First-principles data

According to r2SCAN, the cerium silicide Ce5Si4 in P6/mmm has a formation energy from the elements of -0.7 eV/atom.

At the r2SCAN+D4 level, the gallium hafnium selenide GaHfSe3 in R-3 shows a net spin moment of 0.0 μB/atom.

According to r2SCAN, Y2Ru3Ga in R-3m has a bulk modulus K of 145 GPa.

At the r2SCAN+D4 level, Sc3Bi2N2 in R-3m shows an energy barrier for interlayer sliding of 1.12 meV Å⁻² and a barrier height for layer gliding (at the higher-barrier gap where there are two) of 1.12 meV Å⁻².

According to r2SCAN, a single copper impurity atom in hafnium silver nitride Hf2AgN in Cmcm has a solution enthalpy ΔH_sol of copper of -0.01 eV, a heat of solution of copper at its solubility limit of 0.38 eV, a change in supercell volume due to one Cu atom of -4.2 Å³ and a heat of solution at saturation minus that from the element of 0.39 eV.

At the r2SCAN level, the (0001) surface of 1T-ZrTe2 in P-3m1 (slab: large) shows an Ead of F using r²SCAN of 0.62 eV.

According to r2SCAN, the lithium magnesium zirconium nitride Li2MgZr2N4 in R-3m has a mass density of 4.77 g/cc, a ΔE vs. competing phases of 9 meV/atom and an E_coh of 5.37 eV/atom.

According to PBEsol, Hf3Sc3Hg2PbN5 in P3m1 has a calculated band gap of 0.0 eV.

At the r2SCAN level, the (001) surface of Ni5Si4 in P21/m (no spin) shows a specific surface energy of 1.9 J/m².

According to G₀W₀@r2SCAN, Mg3ZnO4 in I4/mmm (start: r²SCAN) has a minimum direct G0W0 band gap (r2SCAN starting point) of 6.57 eV and a difference between the direct and fundamental band gaps (G0W0 from r2SCAN) of 1.21 eV.

At the r2SCAN level, the lithium copper platinum oxide LiCu5Pt6O12 in P2/m shows a shear modulus of 43 GPa and an E of 120 GPa.

According to r2SCAN, silver metaantimonate in C2/m (elements: metals) has a formation energy of the most stable exchange antisite pair of 4.42 eV.